Calculated properties

Formula  Case  Functional  Remark  Electric quadrupole coupling constant C_Q of the O-17 nucleus [MHz]
low-density amorphous InGaZnO$_{4}$ (5.53 g/cm³)  O atom (bonded to 1 In, 1 Ga and 1 Zn; 2.96 Å from the defect) at an O vacancy holding two H (charge 0; as two H on metals; the missing O was bonded to 2 In, 1 Ga and 1 Zn; nearest metals Ga at 1.7 Å, Zn at 2.1 Å, In at 2.5 Å, In at 2.8 Å and Ga at 2.9 Å)  LAK on r²SCAN geometries  such values missed their lab check; a learned potential made the glass  5.16